Simulation summary

DFT (LDA) run on Sc₄CNSe₂ (space group P2/m, #10), neutral Sc monovacancy (V_Sc) (next to 2 C and 1 N), 32-atom supercell, elemental reference states (remark: doubtful: it includes the strain energy of another functional's geometry) finished: formation enthalpy = 4.89 eV
DFT-HSE06 run on Fe₅Ag₃PtNi (space group Pmm2, #25) finished: theoretical band gap = 0.00 eV